Simulation summary

Calculations on H-doped Σ5 (310)[001] symmetric tilt grain boundary of bcc W (solute concentration at the boundary of 1 atom/0.79 nm²) with DFT (PBEsol) (remark: the same calculation in r2SCAN missed its lab check) yield a segregation energy from an interstitial site in bulk W (negative if bound) (most stable site) of -1.08 eV.